Relaxed structures from a DFT study of H on Se's site in MgZn3Se4 (P-43m)

They can include metastable forms and reference structures, such as a clean host or a free molecule. Learned potentials proposed many of the starting structures, and made any amorphous part.

A periodic cell (HMg6Se23Zn18, charge +1), relaxed in r2SCAN:
48
Lattice="-5.7376 -5.7376 5.7376 -5.7376 5.7376 5.7376 -5.7376 0 -11.4751" pbc="T T T"
Se -7.184 -1.41 -9.982
Se -7.231 1.471 -7.195
Zn -8.242 -2.516 -6.115
Zn -8.638 2.901 -5.769
Mg -11.505 0.028 -5.688
Mg -5.716 0.075 -5.707
Mg -11.461 -5.459 -5.478
Se -7.17 -1.472 -4.265
Se -9.97 1.472 -4.279
H -10.835 -4.144 -4.151
Zn -11.531 -3.063 -3.059
Zn -8.633 -0.026 -2.858
Zn -5.692 2.826 -2.856
Zn -11.436 2.871 -2.934
Zn -2.828 -0.021 -2.825
Se -10.046 -1.609 -1.607
Se -7.171 -4.25 -1.467
Se -4.276 -1.462 -1.457
Se -12.871 1.443 -1.508
Se -7.211 1.452 -1.48
Se -10.025 4.246 -1.418
Se -15.807 -1.308 -1.313
Mg -11.379 -0.052 -0.063
Zn -8.631 -2.855 -0.014
Mg -5.721 0.034 0.027
Zn -8.557 2.846 0.043
Se -12.872 -1.505 1.422
Se -7.201 -1.473 1.448
Se -9.945 -4.273 1.497
Se -9.965 1.424 1.451
Se -4.282 1.534 1.509
Se -7.172 4.292 1.482
Zn -5.763 -2.904 2.844
Zn -11.397 2.829 2.836
Zn -8.568 -0.016 2.888
Zn -2.899 0.03 2.868
Zn -5.713 2.947 2.95
Zn -13.956 -0.381 3.226
Se -7.195 -4.249 4.311
Se -10.02 -1.448 4.271
Se -4.327 -1.442 4.262
Se -7.19 1.492 4.28
Zn -8.624 -2.838 5.736
Zn -8.569 2.91 5.735
Mg -11.422 0.039 5.783
Se -7.234 -1.459 7.225
Se -9.955 1.508 7.227
Zn -8.642 -0.019 8.635

A periodic cell (HMg6Se23Zn18, charge -1), relaxed in r2SCAN with forces of up to 0.14 eV/Å left:
48
Lattice="-5.7376 -5.7376 5.7376 -5.7376 5.7376 5.7376 -5.7376 0 -11.4751" pbc="T T T"
Se -7.159 -1.387 -9.975
Zn -8.656 -0.132 -8.459
Se -7.302 1.437 -7.113
Se -9.942 -1.662 -7
Mg -5.68 -0.044 -5.801
Mg -11.441 -0.053 -5.726
Zn -8.627 2.909 -5.685
Mg -11.298 -5.403 -5.382
Zn -8.467 -3.515 -5.243
Se -7.146 -1.52 -4.309
Se -10.014 1.471 -4.252
H -11.226 -4.089 -4.028
Zn -11.71 -2.995 -2.957
Zn -8.573 -0.058 -2.942
Zn -5.697 2.825 -2.903
Zn -2.783 0.023 -2.833
Zn -14.362 0.072 -2.789
Zn -11.41 2.958 -2.84
Se -9.868 4.471 -1.677
Se -9.999 -1.634 -1.646
Se -7.198 1.45 -1.497
Se -12.826 1.475 -1.485
Se -4.205 -1.435 -1.441
Se -15.787 -1.318 -1.311
Zn -8.568 -2.912 -0.07
Mg -11.35 -0.085 -0.123
Zn -8.598 2.983 -0.126
Mg -5.714 0.034 0.028
Se -12.82 -1.495 1.408
Se -9.955 1.504 1.38
Se -9.943 -4.308 1.45
Se -7.2 -1.476 1.453
Se -7.16 4.29 1.46
Se -4.257 1.468 1.566
Zn -14.217 0.441 2.256
Zn -8.582 0.035 2.832
Zn -5.719 -2.811 2.945
Zn -11.398 2.905 2.871
Zn -5.7 2.945 2.947
Se -9.984 -1.473 4.243
Se -12.88 1.467 4.199
Se -7.171 1.473 4.289
Se -7.141 -4.263 4.355
Mg -11.434 0.031 5.716
Zn -8.611 -2.875 5.76
Zn -8.536 2.904 5.782
Se -7.305 -1.399 7.229
Se -10.004 1.527 7.226

A periodic cell (HMg6Se23Zn18, charge -3), relaxed in r2SCAN with forces of up to 0.13 eV/Å left:
48
Lattice="-5.7376 -5.7376 5.7376 -5.7376 5.7376 5.7376 -5.7376 0 -11.4751" pbc="T T T"
Se -7.098 -1.361 -10.04
Zn -8.598 -0.009 -8.578
Se -9.967 -1.473 -7.238
Se -7.264 1.456 -7.139
Mg -5.818 -0.11 -5.751
Mg -11.466 -0.084 -5.735
Zn -8.601 2.871 -5.694
Zn -8.817 -3.573 -5.382
Mg -11.072 -5.291 -5.312
H -10.585 -3.455 -5.1
Se -7.297 -1.61 -4.295
Se -10.024 1.439 -4.258
Se -4.271 1.401 -4.279
Se -12.931 -1.506 -4.228
Zn -11.15 -3.634 -3.147
Zn -5.777 -2.887 -2.859
Zn -8.634 -0.101 -2.88
Zn -14.294 -0.035 -2.877
Zn -5.764 2.846 -2.934
Zn -2.816 0.018 -2.83
Zn -11.448 2.892 -2.844
Se -10.055 -1.631 -1.576
Se -7.227 -4.304 -1.487
Se -4.258 -1.475 -1.455
Se -7.212 1.416 -1.475
Se -12.9 1.456 -1.513
Se -9.964 4.293 -1.481
Se -15.772 -1.341 -1.337
Mg -11.501 -0.126 -0.09
Zn -8.619 -2.885 -0.047
Mg -5.727 0.007 0.036
Zn -8.658 2.855 -0.04
Se -10.037 1.418 1.441
Se -12.954 -1.467 1.507
Se -7.224 -1.486 1.472
Se -4.272 1.518 1.486
Se -7.197 4.246 1.478
Zn -14.703 0.539 2.416
Zn -5.722 -2.855 2.935
Zn -8.622 0.001 2.87
Zn -5.688 2.94 2.96
Se -7.133 -4.316 4.344
Se -10.013 -1.497 4.261
Se -7.197 1.47 4.282
Zn -8.535 -2.84 5.748
Mg -11.481 0.007 5.723
Zn -8.535 2.917 5.798
Se -10.003 1.481 7.201

A periodic cell (HMg6Se23Zn18, charge -2, atomic moments summing to 0.5 μB), relaxed in r2SCAN with forces of up to 0.32 eV/Å left:
48
Lattice="-5.7376 -5.7376 5.7376 -5.7376 5.7376 5.7376 -5.7376 0 -11.4751" pbc="T T T"
Se -7.104 -1.365 -10.041
Zn -8.551 0.045 -8.62
Se -7.247 1.446 -7.102
Zn -8.661 -2.98 -5.973
Mg -5.828 -0.082 -5.66
Mg -11.502 -0.049 -5.685
Zn -8.597 2.927 -5.702
H -9.787 -3.982 -5.556
Mg -11.132 -5.296 -5.341
Se -7.343 -1.625 -4.292
Se -10.001 1.454 -4.267
Se -12.867 -1.59 -4.215
Se -4.302 1.443 -4.233
Zn -11.161 -3.639 -3.07
Zn -14.289 -0.096 -2.903
Zn -11.434 2.901 -2.88
Zn -5.827 2.898 -2.91
Zn -8.691 -0.111 -2.85
Zn -2.85 0.006 -2.818
Se -12.852 1.419 -1.562
Se -10.089 -1.636 -1.531
Se -4.302 -1.484 -1.458
Se -7.25 1.415 -1.476
Se -7.272 -4.308 -1.446
Se -10.035 4.237 -1.374
Se -15.778 -1.343 -1.348
Zn -8.632 -2.871 -0.003
Mg -11.51 -0.128 -0.021
Mg -5.745 0.015 0.035
Zn -8.642 2.822 0.026
Se -7.23 -1.473 1.49
Se -10.051 1.405 1.483
Se -4.278 1.521 1.489
Se -7.214 4.248 1.496
Se -13.066 -1.371 1.56
Zn -14.903 0.376 2.76
Zn -5.748 -2.891 2.896
Zn -8.626 -0.005 2.906
Zn -11.549 2.806 2.896
Zn -5.701 2.939 2.963
Se -4.284 -1.39 4.181
Se -7.144 -4.309 4.34
Se -10.035 -1.484 4.286
Se -7.202 1.476 4.301
Zn -8.552 -2.842 5.741
Mg -11.497 0.019 5.755
Zn -8.56 2.924 5.781
Se -9.979 1.474 7.218

A periodic cell (HMg6Se23Zn18, atomic moments summing to 0.4 μB), relaxed in r2SCAN with forces of up to 0.13 eV/Å left:
48
Lattice="-5.7376 -5.7376 5.7376 -5.7376 5.7376 5.7376 -5.7376 0 -11.4751" pbc="T T T"
Se -7.08 -1.302 -10.049
Zn -8.591 -0.005 -8.597
Se -7.25 1.478 -7.155
Zn -8.725 -3.107 -5.796
Zn -8.667 2.897 -5.761
Mg -11.463 -0.003 -5.739
Mg -5.79 -0.013 -5.701
Mg -11.189 -5.278 -5.487
Se -7.274 -1.581 -4.325
Se -9.982 1.468 -4.276
H -10.867 -4.106 -3.959
Zn -11.568 -3.015 -2.982
Zn -11.462 2.904 -2.958
Zn -8.601 -0.069 -2.904
Zn -5.694 2.826 -2.877
Zn -14.325 0.003 -2.848
Zn -2.808 0.004 -2.818
Se -10.038 -1.581 -1.572
Se -7.156 -4.244 -1.459
Se -4.257 -1.451 -1.467
Se -12.852 1.478 -1.547
Se -7.214 1.452 -1.496
Se -10.009 4.281 -1.458
Se -15.776 -1.315 -1.359
Mg -11.409 -0.009 -0.09
Zn -8.642 -2.864 -0.012
Mg -5.717 0.036 0.017
Zn -8.573 2.866 0.014
Se -12.879 -1.489 1.417
Se -7.215 -1.463 1.439
Se -9.982 1.457 1.447
Se -9.976 -4.308 1.471
Se -4.265 1.516 1.506
Se -7.168 4.299 1.468
Zn -11.439 2.897 2.816
Zn -5.741 -2.844 2.864
Zn -8.574 0.013 2.873
Zn -5.699 2.947 2.934
Zn -13.977 -0.313 3.167
Se -7.143 -4.249 4.314
Se -10.003 -1.457 4.254
Se -4.262 -1.472 4.261
Se -7.182 1.503 4.278
Zn -8.602 -2.865 5.724
Mg -11.389 0.047 5.78
Zn -8.512 2.967 5.755
Se -7.229 -1.457 7.195
Se -9.932 1.544 7.217

A periodic cell (HMg6Se23Zn18, charge -1), relaxed in r2SCAN with forces of up to 0.14 eV/Å left:
48
Lattice="-5.7376 -5.7376 5.7376 -5.7376 5.7376 5.7376 -5.7376 0 -11.4751" pbc="T T T"
Se -7.079 -1.338 -10.07
Zn -8.559 0.031 -8.627
Se -7.268 1.432 -7.084
Zn -8.739 -3.059 -5.95
Mg -11.475 -0.094 -5.71
Zn -8.612 2.92 -5.672
Mg -11.164 -5.451 -5.634
Mg -5.879 -0.121 -5.625
H -9.81 -4.176 -5.475
Se -7.402 -1.666 -4.272
Se -10.025 1.44 -4.275
Se -12.761 -1.702 -4.216
Se -4.362 1.461 -4.236
Zn -14.219 -0.155 -2.941
Zn -2.892 -0.002 -2.858
Zn -11.45 2.897 -2.9
Zn -5.881 2.944 -2.904
Zn -8.7 -0.095 -2.849
Zn -9.286 -5.257 -2.712
Zn -11.045 -3.512 -2.716
Se -12.888 1.42 -1.581
Se -4.297 -1.497 -1.475
Se -7.257 1.424 -1.489
Se -7.279 -4.3 -1.42
Se -10.079 -1.534 -1.418
Se -15.738 -1.422 -1.45
Se -10.081 4.223 -1.363
Zn -8.632 -2.865 0.038
Mg -11.574 -0.068 0.039
Mg -5.75 0.003 0
Zn -8.641 2.817 0.019
Se -7.21 -1.478 1.486
Se -10.046 1.416 1.493
Se -4.268 1.489 1.456
Se -7.223 4.241 1.488
Se -13.164 -1.311 1.582
Zn -5.715 -2.914 2.829
Zn -8.622 -0.018 2.902
Zn -11.556 2.801 2.89
Zn -5.726 2.87 2.908
Se -4.265 -1.459 4.173
Se -7.148 -4.305 4.281
Se -10.029 -1.498 4.279
Se -7.189 1.442 4.302
Zn -8.546 -2.855 5.734
Mg -11.492 -0.006 5.746
Zn -8.543 2.912 5.754
Se -9.928 1.426 7.19

A periodic cell (HMg6Se23Zn18, charge -2, atomic moments summing to 0.5 μB), relaxed in r2SCAN with forces of up to 0.23 eV/Å left:
48
Lattice="-5.7376 -5.7376 5.7376 -5.7376 5.7376 5.7376 -5.7376 0 -11.4751" pbc="T T T"
Se -7.065 -1.32 -10.03
Zn -8.605 -0.058 -8.55
Se -9.935 -1.541 -7.137
Se -7.298 1.438 -7.077
Mg -5.739 -0.1 -5.748
Mg -11.413 -0.031 -5.749
Zn -8.62 2.914 -5.673
Mg -11.059 -5.253 -5.386
Zn -8.791 -3.632 -5.427
Se -7.247 -1.62 -4.341
Se -10.002 1.468 -4.238
H -11.229 -4.133 -3.866
Zn -11.687 -2.983 -2.898
Zn -5.708 -2.834 -2.876
Zn -8.561 -0.093 -2.949
Zn -5.697 2.819 -2.914
Zn -2.765 0.022 -2.826
Zn -14.324 0.068 -2.797
Zn -11.415 2.964 -2.842
Se -10.01 -1.607 -1.597
Se -9.893 4.412 -1.584
Se -4.209 -1.446 -1.454
Se -7.2 1.435 -1.496
Se -12.812 1.474 -1.494
Se -15.757 -1.339 -1.347
Zn -8.573 -2.92 -0.062
Mg -11.388 -0.073 -0.084
Zn -8.618 2.939 -0.084
Mg -5.706 0.023 0.018
Se -12.835 -1.495 1.445
Se -7.204 -1.475 1.447
Se -9.968 1.482 1.422
Se -9.952 -4.334 1.454
Se -4.25 1.498 1.511
Se -7.148 4.281 1.457
Zn -14.398 0.412 2.318
Zn -8.575 0.031 2.847
Zn -5.706 -2.809 2.926
Zn -5.678 2.946 2.94
Se -9.979 -1.471 4.241
Se -12.886 1.464 4.222
Se -7.167 1.49 4.287
Se -7.108 -4.267 4.35
Zn -8.577 -2.863 5.735
Mg -11.42 0.045 5.722
Zn -8.491 2.955 5.796
Se -7.259 -1.402 7.214
Se -9.965 1.536 7.215

A periodic cell (HMg6Se23Zn18, atomic moments summing to 0.4 μB), relaxed in r2SCAN with forces of up to 0.20 eV/Å left:
48
Lattice="-5.7376 -5.7376 5.7376 -5.7376 5.7376 5.7376 -5.7376 0 -11.4751" pbc="T T T"
Se -7.134 -1.363 -10.003
Zn -8.625 -0.043 -8.552
Se -7.264 1.46 -7.157
Se -9.99 -1.545 -7.124
Zn -8.529 -3.017 -5.729
Mg -11.475 -0.015 -5.71
Mg -5.72 0.011 -5.743
Zn -8.648 2.898 -5.745
Mg -11.264 -5.379 -5.416
Se -7.19 -1.511 -4.298
Se -9.987 1.464 -4.269
H -10.959 -4.079 -4.023
Zn -11.613 -3.014 -2.997
Zn -8.598 -0.046 -2.894
Zn -5.687 2.825 -2.878
Zn -11.436 2.908 -2.916
Zn -14.373 0.028 -2.831
Zn -2.792 0.001 -2.811
Se -10.026 -1.598 -1.604
Se -7.162 -4.245 -1.505
Se -12.849 1.462 -1.522
Se -7.196 1.45 -1.488
Se -9.953 4.341 -1.535
Se -4.236 -1.453 -1.449
Se -15.789 -1.32 -1.333
Mg -11.382 -0.042 -0.088
Zn -8.616 -2.877 -0.035
Mg -5.715 0.023 0.029
Zn -8.561 2.901 -0.028
Se -12.846 -1.516 1.399
Se -9.969 1.473 1.423
Se -9.944 -4.302 1.477
Se -7.208 -1.479 1.452
Se -4.269 1.495 1.534
Se -7.165 4.291 1.473
Zn -14.129 -0.072 2.838
Zn -11.409 2.887 2.841
Zn -5.747 -2.864 2.887
Zn -8.577 0.013 2.86
Zn -5.704 2.944 2.948
Se -9.994 -1.464 4.254
Se -7.181 1.484 4.284
Se -7.139 -4.264 4.35
Zn -8.613 -2.87 5.744
Mg -11.431 0.029 5.739
Zn -8.537 2.919 5.765
Se -7.272 -1.435 7.221
Se -9.981 1.521 7.214

A periodic cell (HMg12Se47Zn36, charge +1), relaxed in r2SCAN:
96
Lattice="5.7376 11.4751 5.7376 5.7376 5.7376 -11.4751 -5.7376 11.4751 -5.7376" pbc="T T T"
H 0.648 18.787 -15.648
Zn 3.199 16.848 -13.99
Se 1.425 15.705 -12.908
Se 4.249 24.424 -12.945
Mg -0.032 17.239 -11.468
Zn 2.799 20.091 -11.49
Mg 5.71 22.942 -11.485
Mg 5.72 11.497 -11.445
Zn 2.889 14.314 -11.438
Mg 5.728 5.988 -11.233
Se 4.248 10 -10.03
Se 1.469 12.931 -10.008
Se 7.204 12.965 -10.007
Se -1.474 15.734 -10.016
Se 4.269 15.755 -10.011
Se 1.453 18.674 -10.01
Se 7.218 18.698 -9.98
Se 4.23 21.468 -10.038
Se 7.18 24.418 -10.018
Zn 5.689 8.406 -8.825
Zn 2.874 11.465 -8.602
Zn 8.559 11.481 -8.595
Zn 0.044 14.37 -8.639
Zn 5.74 14.36 -8.596
Zn 2.86 17.217 -8.61
Zn 8.619 17.222 -8.569
Zn 5.7 20.086 -8.616
Zn 2.845 22.952 -8.632
Zn 8.579 22.952 -8.611
Zn 5.699 25.796 -8.633
Se 7.154 9.87 -7.365
Se 4.252 7.187 -7.237
Se 1.45 10.001 -7.226
Se -1.448 12.921 -7.245
Se 4.282 12.934 -7.22
Se 1.459 15.764 -7.193
Se 7.204 15.757 -7.196
Se 4.241 18.688 -7.205
Se 10.017 18.713 -7.172
Se 1.452 21.487 -7.222
Se 7.156 21.504 -7.223
Se 4.238 24.423 -7.22
Zn -2.527 14.701 -6.109
Zn 2.882 8.621 -5.774
Mg 5.768 11.403 -5.822
Zn 2.887 14.348 -5.768
Zn 8.558 20.116 -5.762
Mg 0.038 11.488 -5.734
Zn 8.61 14.364 -5.732
Mg 5.72 17.224 -5.741
Mg 0.038 17.278 -5.709
Zn 2.838 20.094 -5.743
Mg 5.697 22.96 -5.737
Se 1.478 7.207 -4.31
Se -1.446 9.98 -4.293
Se 4.28 10.001 -4.296
Se 1.501 12.939 -4.288
Se 7.189 12.923 -4.321
Se -1.453 15.752 -4.26
Se 4.246 15.754 -4.28
Se 10.009 15.779 -4.258
Se 7.186 18.695 -4.273
Se 4.223 21.5 -4.259
Se 1.45 18.753 -4.208
Zn 2.884 5.773 -2.913
Zn 0.041 8.564 -2.863
Zn 5.725 8.607 -2.876
Zn 2.887 11.454 -2.882
Zn 0.053 14.312 -2.901
Zn 5.719 14.324 -2.913
Zn 2.85 17.22 -2.877
Zn 8.555 17.201 -2.858
Zn 5.699 20.083 -2.884
Zn 2.792 22.939 -2.877
Zn -0.011 20.171 -2.783
Se 1.433 4.31 -1.512
Se -1.472 7.208 -1.478
Se 4.265 7.205 -1.463
Se 1.473 10.004 -1.473
Se 4.256 12.941 -1.488
Se -1.457 12.951 -1.463
Se 1.451 15.738 -1.478
Se 7.161 15.724 -1.483
Se 4.223 18.708 -1.46
Se 1.396 21.638 -1.325
Zn 2.884 8.625 0.015
Mg 0.047 11.48 0.035
Mg 5.719 11.474 -0.017
Zn 2.862 14.338 -0.015
Zn 8.581 14.351 -0.017
Mg 5.705 17.215 -0.02
Zn 2.797 20.098 -0.016
Se 4.268 10.032 1.491
Se 7.184 12.947 1.451
Se 4.245 15.753 1.465
Zn 5.707 14.324 2.831

A periodic cell (HMg12Se47Zn36, charge -1), relaxed in r2SCAN:
96
Lattice="5.7376 11.4751 5.7376 5.7376 5.7376 -11.4751 -5.7376 11.4751 -5.7376" pbc="T T T"
Mg 0.143 17.517 -16.89
Zn 0.018 14.407 -14.328
Se 1.538 15.917 -13.144
Se 4.259 12.924 -12.94
Se 4.236 24.394 -12.948
Zn 2.832 14.456 -11.614
Zn 2.839 20.047 -11.561
Mg 0.019 17.166 -11.536
Mg 5.724 22.952 -11.469
Se 1.449 13.025 -10.082
Se 4.161 10.086 -10.045
Se -1.484 15.747 -10.02
Se 4.258 15.749 -10.038
Se 1.454 18.662 -10.038
Se 7.208 18.67 -9.991
Se 4.22 21.463 -10.049
Se 7.188 24.427 -10.007
H 5.924 7.401 -9.842
Zn 5.459 8.491 -8.725
Zn 2.809 11.55 -8.645
Zn 5.735 14.34 -8.638
Zn -0.015 14.36 -8.628
Zn 2.858 17.207 -8.623
Zn 8.635 17.224 -8.562
Zn -0.001 20.051 -8.616
Zn 5.706 20.086 -8.629
Zn 2.857 22.951 -8.626
Zn 8.581 22.951 -8.611
Zn -2.874 11.476 -8.546
Se 7.113 9.857 -7.362
Se 1.505 9.978 -7.236
Se -1.402 12.913 -7.225
Se 4.266 12.944 -7.222
Se 7.197 15.741 -7.211
Se 1.457 15.752 -7.203
Se 4.248 18.683 -7.21
Se 1.458 21.475 -7.213
Se 7.158 21.485 -7.22
Se 4.258 24.434 -7.234
Se 4.164 7.167 -7.135
Se 10.041 18.675 -7.138
Mg 0.043 11.422 -5.772
Mg 5.751 11.398 -5.825
Zn 8.575 20.088 -5.755
Zn -2.866 8.641 -5.716
Zn 2.815 8.572 -5.671
Zn 2.862 14.336 -5.743
Zn 8.63 14.371 -5.732
Mg -0.018 17.192 -5.698
Mg 5.727 17.212 -5.744
Zn 2.844 20.074 -5.724
Mg 5.704 22.967 -5.732
Zn -2.768 13.684 -5.232
Se -1.393 9.958 -4.284
Se 4.273 9.995 -4.277
Se 1.462 12.94 -4.271
Se 7.189 12.916 -4.324
Se -1.481 15.678 -4.269
Se 4.258 15.742 -4.272
Se 10.027 15.797 -4.278
Se 7.194 18.672 -4.268
Se 4.241 21.481 -4.255
Se 1.475 7.115 -4.202
Se 1.435 18.706 -4.223
Zn -2.789 11.917 -3.469
Zn 0.012 8.562 -2.857
Zn 2.862 11.463 -2.88
Zn 5.717 14.299 -2.896
Zn -2.893 17.142 -2.898
Zn 2.869 17.225 -2.865
Zn 5.726 20.075 -2.868
Zn 0.039 2.892 -2.783
Zn 0.018 14.375 -2.832
Zn 8.568 17.176 -2.845
Zn 0.005 20.141 -2.766
Zn 2.831 5.598 -2.746
Se 4.27 7.176 -1.461
Se 1.482 9.99 -1.461
Se -1.47 12.932 -1.521
Se 4.262 12.923 -1.463
Se 7.159 15.699 -1.468
Se 4.261 18.685 -1.452
Se 1.499 15.756 -1.437
Se 1.556 4.066 -1.277
Se 1.417 21.596 -1.325
Mg 0.025 5.675 -0.042
Zn 2.882 8.587 0.009
Mg -0.004 11.484 -0.029
Mg 5.74 11.467 0.018
Zn 2.882 14.334 0.028
Zn 8.589 14.322 0.011
Mg 5.721 17.195 0.017
Se 1.461 7.181 1.452
Se 4.273 10.003 1.497
Se 7.199 12.933 1.492
Se 4.28 15.725 1.512

A periodic cell (HMg12Se47Zn36, atomic moments summing to 0.4 μB), relaxed in r2SCAN:
96
Lattice="5.7376 11.4751 5.7376 5.7376 5.7376 -11.4751 -5.7376 11.4751 -5.7376" pbc="T T T"
Se 4.258 24.41 -12.951
Se 4.275 12.936 -12.935
Se 1.449 15.726 -12.913
Mg -0.025 17.236 -11.454
Zn 2.813 20.091 -11.477
Zn 2.894 14.316 -11.44
Se 4.244 10.016 -10.008
Se 1.472 12.939 -10.013
Se -1.468 15.735 -10.012
Se 4.285 15.743 -9.997
Se 1.465 18.671 -9.994
Se 4.252 21.472 -10.028
Se 7.195 24.423 -10.012
H 6.306 7.326 -9.663
Zn 5.619 8.452 -8.693
Zn 5.705 25.842 -8.661
Zn 2.871 11.482 -8.6
Zn 5.769 14.349 -8.586
Zn 0.027 14.359 -8.621
Zn 2.87 17.2 -8.598
Zn 5.718 20.078 -8.611
Zn 2.86 22.956 -8.623
Zn 8.596 22.951 -8.611
Se 7.153 9.896 -7.302
Se -1.407 12.911 -7.279
Se 1.472 9.999 -7.211
Se 4.289 12.939 -7.203
Se 1.469 15.753 -7.189
Se 7.231 15.758 -7.189
Se 4.257 18.678 -7.201
Se 1.468 21.484 -7.215
Se 7.181 21.493 -7.221
Se 4.27 24.438 -7.232
Se 4.199 7.19 -7.146
Se 10.064 18.699 -7.145
Mg 5.789 11.44 -5.784
Mg 0.025 11.495 -5.764
Zn -3.016 14.083 -5.799
Zn 8.594 20.098 -5.755
Zn 2.857 8.632 -5.702
Zn 2.88 14.336 -5.75
Zn 8.695 14.415 -5.721
Mg -0.05 17.162 -5.685
Mg 5.741 17.218 -5.733
Zn 2.844 20.069 -5.73
Mg 5.715 22.956 -5.742
Mg -5.452 11.919 -5.488
Se 1.476 7.19 -4.265
Se -1.423 9.964 -4.298
Se 4.295 10.019 -4.269
Se 1.483 12.935 -4.272
Se 7.24 12.964 -4.313
Se -1.571 15.625 -4.313
Se 4.262 15.746 -4.274
Se 10.127 15.879 -4.324
Se 7.212 18.686 -4.27
Se 4.25 21.472 -4.279
Se 1.426 18.693 -4.245
Zn 2.873 5.717 -2.857
Zn 5.729 8.596 -2.855
Zn 2.878 11.465 -2.867
Zn 5.746 14.331 -2.896
Zn -0.001 14.36 -2.925
Zn -2.868 17.157 -2.877
Zn 2.854 17.219 -2.881
Zn 8.622 17.193 -2.883
Zn 5.731 20.08 -2.884
Zn 2.857 22.928 -2.858
Zn 0.041 8.558 -2.846
Zn 0.01 20.136 -2.793
Zn -2.532 11.149 -2.561
Se 1.465 4.26 -1.475
Se 4.277 7.19 -1.455
Se 1.481 9.999 -1.458
Se 4.277 12.941 -1.479
Se 1.453 15.737 -1.486
Se 7.203 15.733 -1.492
Se 4.249 18.696 -1.472
Se -1.443 12.951 -1.444
Se 1.422 21.601 -1.36
Mg 0.013 5.718 0.009
Zn 2.892 8.598 0.019
Mg 0.055 11.476 0.046
Mg 5.742 11.477 0.003
Zn 2.866 14.344 -0.018
Zn 8.593 14.338 -0.005
Mg -0.007 17.212 -0.011
Mg 5.736 17.215 -0.021
Zn 2.816 20.093 -0.035
Se 4.255 15.755 1.45
Se 1.48 7.203 1.478
Se 4.282 10.013 1.488
Se 7.203 12.944 1.473
Se 1.505 12.952 1.504
Zn 2.925 11.483 2.922
Zn 5.722 14.361 2.863

A periodic cell (HMg6Se23Zn18, charge +1), relaxed in r2SCAN with forces of up to 0.11 eV/Å left:
48
Lattice="-5.7376 -5.7376 5.7376 -5.7376 5.7376 5.7376 -5.7376 0 -11.4751" pbc="T T T"
Se -7.058 -1.309 -10.047
Se -7.238 1.437 -7.14
Zn -8.796 -3.066 -5.778
Mg -11.423 0.016 -5.765
Mg -11.229 -5.471 -5.727
Zn -8.676 2.87 -5.703
Mg -5.795 -0.057 -5.642
H -9.889 -4.151 -5.086
Se -7.338 -1.609 -4.293
Se -4.279 1.407 -4.222
Se -10.024 1.473 -4.236
Zn -5.748 -2.863 -2.888
Zn -8.597 -0.016 -2.898
Zn -11.511 2.899 -2.895
Zn -2.829 -0.024 -2.82
Zn -5.699 2.847 -2.836
Zn -11.84 -2.528 -2.513
Se -4.281 -1.465 -1.467
Se -15.717 -1.409 -1.45
Se -12.937 1.475 -1.487
Se -7.218 1.457 -1.473
Se -7.211 -4.252 -1.431
Se -9.993 -1.475 -1.44
Se -10.045 4.239 -1.407
Mg -5.736 0.008 0.014
Mg -11.454 0.061 0.019
Zn -8.655 -2.918 0.077
Zn -8.583 2.843 0.052
Se -12.918 -1.484 1.455
Se -7.238 -1.469 1.46
Se -9.992 1.474 1.511
Se -4.285 1.477 1.487
Se -7.175 4.293 1.472
Zn -5.735 -2.834 2.841
Zn -2.863 -0.01 2.827
Zn -8.58 0.007 2.905
Zn -5.729 2.903 2.896
Zn -14.009 -0.357 3.24
Se -4.245 -1.472 4.241
Se -7.165 -4.236 4.272
Se -9.996 -1.461 4.289
Se -7.178 1.496 4.294
Zn -8.631 -2.912 5.733
Zn -8.52 2.97 5.74
Mg -11.412 0.045 5.788
Se -7.202 -1.452 7.157
Se -9.934 1.553 7.2
Zn -8.595 0.029 8.573

A periodic cell (HMg6Se23Zn18, charge +1), relaxed in HSE06 with forces of up to 0.13 eV/Å left:
48
Lattice="-5.7376 -5.7376 5.7376 -5.7376 5.7376 5.7376 -5.7376 0 -11.4751" pbc="T T T"
Se -7.181 -1.408 -9.973
Se -7.223 1.465 -7.197
Zn -8.258 -2.531 -6.096
Zn -8.632 2.898 -5.77
Mg -11.506 0.019 -5.69
Mg -5.713 0.069 -5.707
Mg -11.463 -5.469 -5.477
Se -7.169 -1.469 -4.259
Se -9.976 1.467 -4.288
H -10.814 -4.175 -4.178
Zn -11.52 -3.064 -3.065
Zn -8.632 -0.02 -2.858
Zn -5.692 2.827 -2.863
Zn -11.434 2.868 -2.931
Zn -2.822 -0.016 -2.822
Se -10.042 -1.606 -1.607
Se -7.168 -4.249 -1.466
Se -4.274 -1.458 -1.457
Se -12.874 1.439 -1.494
Se -7.203 1.451 -1.476
Se -10.021 4.259 -1.428
Se -15.801 -1.303 -1.303
Mg -11.381 -0.059 -0.063
Zn -8.628 -2.851 -0.012
Mg -5.721 0.028 0.027
Zn -8.561 2.847 0.04
Se -12.879 -1.493 1.424
Se -7.201 -1.467 1.449
Se -9.971 1.418 1.445
Se -9.947 -4.279 1.491
Se -4.292 1.533 1.506
Se -7.172 4.293 1.477
Zn -5.766 -2.899 2.845
Zn -11.393 2.833 2.837
Zn -8.568 -0.012 2.891
Zn -2.909 0.032 2.87
Zn -5.714 2.955 2.956
Zn -13.974 -0.355 3.203
Se -7.188 -4.247 4.323
Se -4.327 -1.45 4.272
Se -10.026 -1.445 4.268
Se -7.184 1.49 4.288
Zn -8.631 -2.833 5.735
Zn -8.567 2.914 5.737
Mg -11.421 0.038 5.782
Se -7.234 -1.461 7.226
Se -9.96 1.507 7.224
Zn -8.643 -0.017 8.635
